DFT results

When Na2LiIn2Bi3 (Cmcm) is calculated with r2SCAN+rVV10, the magnetization M is 0.00 Bohr magnetons per atom.
When MgOsO4 (I41md) is calculated with r²SCAN, the magnetization M is 0.00 Bohr magnetons per atom.
When ilmenite sodium metaantimonate is calculated with optB86b-vdW, the magnetization M is 0.00 Bohr magnetons per atom.
When Rb2Ba2Ir2O9 (P-3m1) is calculated with r²SCAN, the magnetization M is 0.00 Bohr magnetons per atom.
We ran r2SCANh on SrBe3O4 (P6322) and found that its magnetization M is 0.00 Bohr magnetons per atom.
We ran r2SCAN+D4 on S2N2 (P21/c) and found that its magnetization M is 0.00 Bohr magnetons per atom.
We ran HSEsol on silver tetraiodocadmate (I-42m) and found that its magnetization M is 0.00 Bohr magnetons per atom.
When BaCoF5 (C2/m) is calculated with r2SCAN+U, the magnetization M is 0.00 Bohr magnetons per atom.
When SrCaMgAg (F-43m) is calculated with r²SCAN, the magnetization M is 0.00 Bohr magnetons per atom.
We ran r²SCAN on FeCoNiP (I-4) and found that its magnetization M is 0.95 Bohr magnetons per atom.
We ran GGA-PBEsol on Tl2HgF8 (Cm) and found that its magnetization M is 0.00 Bohr magnetons per atom.
When FeCoIr2 (P4/mmm) is calculated with r²SCAN, the magnetization M is 0.00 Bohr magnetons per atom.
We ran r²SCAN on LiCuSc2S4 (C2/m) and found that its magnetization M is 0.00 Bohr magnetons per atom.
When RbLiLa2S4 (R-3m) is calculated with r2SCAN+rVV10, the magnetization M is 0.00 Bohr magnetons per atom.
We ran GGA-PBE on Fe2Cr3S6 (R-3) and found that its magnetization M is 0.18 Bohr magnetons per atom.
When NaTlO (P63mc) is calculated with r²SCAN, the magnetization M is 0.00 Bohr magnetons per atom.